Crystal & Space group & System & Theory & Remark & Result \\
\hline
L12 PtFe$_{3}$(111) surface & Pm-3m & thickness t = 6.5 Å & r2SCAN & - & D(E) averaged from about 0.2 eV below to about 0.2 eV above E$_{F}$ 1.098 states/eV per atom; spin polarization near E$_{F}$ -79.18 %; largest on-site spin moment 3.111 μ_B \\
TaHf$_{4}$S$_{6}$Te$_{4}$ & P-3m1 & Cl-on-Te substitution (site 2 of 2), 1 out of 16 & r²SCAN+rVV10 & doubtful: it includes the strain energy of another functional's geometry & substitution energy E$_{sub}$ -1.36 eV \\
(11-20) VGaC2 surface & #186 & 4.9 Å thin film & WC & - & theoretical min. direct gap 0.482 eV \\
ordered Ge$_{0.25}$Si$_{0.75}$ & P2/m & - & PBEsol & - & ΔH$_{f}$ 0.02 eV per atom \\
NiAs-type CrSe(10-10) surface & - & thickness t = 9.8 Å & BLYP & not the ground state & magnetic moment per atom 1.99 μB/atom \\
rock-salt NbC & Fm-3m & neutral Nb vacancy, 54-atom cell, C-rich & PBE & doubtful & E$_{form}$ 2.98 eV \\
Ge2SSe & Cm & (010) surface, 3.8 Å film & RPBE & doubtful: it includes the strain energy of another functional's geometry & surface energy per unit area -0.05 J/m2 \\
MoTaSe$_{4}$ & P-6m2 & neutral Mo monovacancy, relative to the pure elements, supercell of 24 atoms & optB88-vdW & doubtful: it includes the strain energy of another functional's geometry & E$_{form}$ 4.74 eV \\
rocksalt LuSe & Fm-3m & - & PBEsol & - & D(E) averaged from about 0.4 eV below to about 0.4 eV above E$_{F}$ 0.494 states/eV per atom \\
3R-MoSe$_{2}$ & R3m & 2D sheet, 2 monolayers & rev-vdW-DF2 & doubtful & electron affinity (EA) 4.14 eV \\
SnGeS2 & Cm & (010) surface, 7.8 Å film & LDA & - & ionisation energy 4.76 eV \\
NiCo$_{3}$Si$_{8}$ & I4/mmm & - & PBE & - & D(E) averaged from about 0.4 eV below to about 0.4 eV above E$_{F}$ 0.269 states/eV per atom \\
Ti$_{3}$SiO$_{8}$ & P-4m2 & N-on-O substitution (next to 2 Ti), 1 out of 16 & PBE & - & net spin magnetisation per cell 1 μ_B; largest on-site spin moment 0.273 μ_B \\
monoclinic Ga$_{2}$S$_{3}$(010) surface & - & thickness t = 6.3 Å & LDA & - & electron affinity (EA) 4.67 eV \\
In$_{2}$Sb$_{2}$S$_{3}$Te$_{3}$ & Cm & - & PBE0@PBE & - & theoretical energy band gap 0.96 eV \\
SnTe$_{2}$ & I4$_{1}$/amd & neutral Cu interstitial, 24-site supercell, μ_Sn at the Sn-rich limit & LDA & doubtful: it includes the strain energy of another functional's geometry & E$_{form}$ -0.29 eV \\